1. (001) ScPdZn surface (space group Cmcm, No. 63), outermost layer a half layer of Zn, subsurface ScPd: DFT (r2SCAN) workfunction 3.97 eV